Computed values

[PBEsol] CdHgOSe (space group Pca21): bulk modulus = 61 GPa
[HSE06] CaBiS2Br (space group No. 12), arsenic on the sulfur site (4-fold site), substituted fraction x = 1/12: calculated gap between filled and empty levels = 1.382 eV, net spin moment of the cell = 1 μB, largest spin moment on one atom = 0.550 μB
[r2SCAN] Ga2GeS (space group I-42d): elastic constant C33 = 105.4 GPa, elastic constant C44 = 48.35 GPa, Poisson's ratio (Hill average) = 0.261, longitudinal speed of sound in a polycrystal = 5.082 km/s, transverse speed of sound in a polycrystal = 2.889 km/s, elastic Debye temperature = 340.2 K
[r2SCAN+rVV10] Y6SbTe3S2 (space group No. 12): density of states within about 0.4 eV of the Fermi level = 0.399 states/eV per atom
[AM05] W2RuCuAl4 (space group No. 25), neutral antisite copper on the tungsten sublattice (14-fold site), 32-atom host supercell: density of states within about 0.4 eV of the Fermi level = 0.468 states/eV per atom
[PBEsol] WMoS3Se, neutral antisite sulfur on the tungsten sublattice in a sheet, 36-atom host supercell (remark: doubtful): calculated widest gap near the Fermi level = 0.542 eV
[r2SCAN] Ca3YHf2As6 (space group No. 12): lattice constant a = 6.940 Å, lattice constant b = 12.04 Å, lattice constant c = 7.199 Å
[PBEsol] Na3HClF (space group No. 12): bulk modulus = 26 GPa